DFT results

* AlMgSbTe (space group Cm): HSE06 calculated band gap 2.09 eV
* ZrSnS2Se2 (space group C2/m), sheet, 3 layers: HSE06+D3 calculated band gap 0.64 eV
* SrLiSn (space group P-6m2): HSEsol+SOC calculated band gap 0.00 eV
* CoMn (space group Pmma): LDA (VWN) calculated band gap 0.00 eV
* TcKRb₂O₄ (space group I4̄), (100) surface, d_slab = 15.8 Å: r2SCAN calculated band gap 0.50 eV
* BiNiIn (space group F4̄3m), (110) surface, d_slab = 9.0 Å: PBEsol calculated band gap 0.00 eV
* BiAs3Se6 (space group P21/m): LDA calculated band gap 0.45 eV
* Pb₂Nb (space group Fddd): optB88-vdW calculated band gap 0.00 eV
* Rb₃O₄F (space group I4/mmm), (100) surface, d_slab = 6.1 Å: HSE06 calculated band gap 0.00 eV
* Co4ZnGa3 (space group R-3m): PBEsol calculated band gap 0.00 eV
* AuAgCs₂F₆ (space group I4/mmm): r2SCAN (remark: doubtful: two programs disagree under PBEsol) calculated band gap 0.38 eV
* ordered AlP₀.₅Sb₀.₅ (space group R3m), (112̄0) surface, d_slab = 10.3 Å: r2SCAN calculated band gap 0.80 eV
* InLiK₂As₂ (space group Cmce), (110) surface, d_slab = 9.9 Å: HSE06 calculated band gap 1.36 eV
* Ni₃ZrGe₂ (space group P6₃/mmc), (101̄0) surface, d_slab = 10.3 Å: LDA calculated band gap 0.00 eV
* Tl3Cd2I7 (space group Pbam), (010) surface, 22.1 Å film: HSE06 calculated band gap 2.60 eV
* Cu₄Mn₃Ge₂ (space group P6̄2m): r2SCAN calculated band gap 0.00 eV
* V, (0001)-oriented film, ca. 11 Å thick, outermost vanadium exchanged for titanium: BEEF-vdW calculated band gap 0.00 eV
* Cu₂MgSiS₂Se₂ (space group Fmm2), (110) surface, d_slab = 11.0 Å: r2SCAN calculated band gap 1.42 eV
* Sn₃In (space group I4/mmm), (100) surface, d_slab = 7.0 Å: v2-sregTM calculated band gap 0.00 eV
* Ta₃AsP₂ (space group P6̄m2): HSE06 calculated band gap 0.00 eV
* InZnGeAs₃ (space group Cm), (010) surface, d_slab = 4.1 Å: PBEsol calculated band gap 1.15 eV
* Al₂Cu₃Co₂ (space group R3m), (112̄0) surface, d_slab = 5.2 Å: PBEsol calculated band gap 0.00 eV
* GaAl₂In₃P₆ (space group Cm): GW (G₀W₀@HSE06) calculated band gap 2.10 eV
* Zn₂BaSiGeO₇ (space group P2₁/m): HSE06 calculated band gap 4.86 eV
* ordered In₀.₄Ga₀.₆P₀.₈As₀.₂ (space group Cm), (010) surface, d_slab = 4.0 Å: HISS+SOC calculated band gap 2.71 eV
* AgLiSb₂O₄ (space group Pm): r2SCAN calculated band gap 2.43 eV
* IrRu₅Nb₄ (space group P1̄), (100) surface, d_slab = 8.9 Å: WC calculated band gap 0.00 eV
* Mo₃NbS₈ (space group Cm): r2SCAN calculated band gap 0.00 eV
* RhFe₅ (space group C2/m): r2SCAN+rVV10 calculated band gap 0.00 eV
* Al₃Pt₂Ru₂Ti (space group P4mm), (110) surface, d_slab = 6.5 Å: r2SCAN calculated band gap 0.00 eV
* GaCuSrSi₂ (space group I4̄m2): HSE06 calculated band gap 0.00 eV
* TiGeN₂O (space group Cc): HSE06 calculated band gap 3.99 eV